Crystal  System  Theory  Remark  E(TS) − E(separated reactants) [eV]  Reverse activation barrier [eV]
amorphous SiO2 with 1.4 free OH per nm²  etch step (*O)3Si(OH) + HF(g) → (*O)2SiF(OH) + *OH (HF breaking the Si-O back bond), at the Si that starts bonded to O at 1.62, O at 1.64, O at 1.64 and O at 1.66 Å, whose 1.64 Å bond breaks, 1.45 nm² cell  r2SCAN+rVV10  this method missed its lab check on barriers; one patch of a glass that a learned potential made; one site of one small amorphous model; the surface is metastable, as it has a lower form  0.41  0.58